Computed values

Formula  Space group  System  lab value  Theory  Remark  Mean electron mass [electron masses]
Cs3Bi  Fm-3m, No. 225  pressure: 2 GPa  -  r²SCAN  -  0.40
Na3Ca2Cl7  I4/mmm, No. 139  -  -  GGA-PBEsol  -  0.55
ScAlN2  Cm, No. 8  +3% axial strain in the [001] direction  -  GGA-PBEsol  -  1.30
Ag2PdBr4  P4/mmm  on the lattice of K2PdBr4  -  GGA-PBEsol  -  0.30
TiSn2N4  I-42d, No. 122  -  -  GGA-PBE  -  0.45
SnWO5  I4mm, No. 107  -  -  GGA-PBEsol  doubtful  1.08
In6AlP4As3  R3m, No. 160  -  -  LDA  doubtful: the gap is so narrow that the bands may be inverted  0.03
Mg2SnGeO6  R3  +1% biaxial strain in the (0001) plane, other dimensions held  -  GGA-PBE  -  0.29
Hf2ZrS5Se  -  sheet  -  GGA-PBE  doubtful  0.47
Y2Sc4InN7  Cm  -2.25% uniaxial strain along [100]  -  LDA  -  0.35
calomel (HgCl)  -  under biaxial strain of +2% in the (100) plane  -  rev-vdW-DF2  -  0.72
PbHg3Zn2S6  P3m1, No. 156  -  -  PW91  doubtful: the gap is so narrow that the bands may be inverted  0.08
CLYC (Cs2LiYCl6)  -  +2% axial strain in the [110] direction  -  optB88-vdW  -  1.49
CO2  P6_222, No. 180  pressure: 9 GPa  -  r²SCAN  -  1.16
Cs2Pb2Cl5Br  Cmmm, No. 65  -  -  GGA-PBE  -  0.27
Zr3HfO8  P-4m2, No. 115  -  -  GGA-PBE  -  0.84
SiGe5N8  Pm, No. 6  under biaxial strain of -3% in the (001) plane  -  PBEsol+D3(BJ)  -  0.31
Pb4S2SeTe  Pm, No. 6  -  -  r2SCAN+rVV10  -  0.45
SiO2  Imma, No. 74  (100) in-plane biaxial strain of +1.6%, no out-of-plane cell relaxation  SiO2 (amorphous): electron mass = 0.5 m_e (film, tunnelling effective mass, thermally grown thin oxide, Fowler-Nordheim tunnelling)  GGA-PBE  -  0.59
GeSiO4  P2_1, No. 4  under biaxial strain of -2.4% in the (100) plane  -  GGA-PBE  -  0.57
SnSiS2Se2  -  2D form, isotropic in-plane strain of +3%  -  GGA-PBEsol  doubtful: the gap is so narrow that the bands may be inverted  0.22
Al3As2Sb  P3m1, No. 156  (0001) in-plane biaxial strain of +1%, no out-of-plane cell relaxation  -  GGA-PBEsol  -  0.19
In2BP2As  Imm2, No. 44  -  -  GGA-PBEsol  doubtful: the gap is so narrow that the bands may be inverted  0.28
Ge2SiN4  Cc  +1.5% biaxial strain in the (100) plane  -  GGA-PBEsol  -  0.29
LiAlHf2O6  Pmm2  -  -  GGA-PBE  -  0.50
AlBNAs  P-6m2, No. 187  under biaxial strain of +1% in the (0001) plane  -  LDA  -  0.25
Cd6S2SeTe3  Cm, No. 8  under biaxial strain of -1% in the (001) plane  -  LDA  -  0.06
SnSiO4  P2_1, No. 4  pressure: 1.5 GPa  -  GGA-PBE  -  0.53
Ga5Al3Se6S2  P3m1, No. 156  -  -  LDA  doubtful  0.18
Na2P2Te3S3  Cm, No. 8  -  -  GGA-PBE  -  1.10
S  P3_221, No. 154  -  -  GLLB-SC  -  0.72
W4SSe7  P3m1  -3% uniaxial strain along [11-20]  -  LDA  doubtful  0.45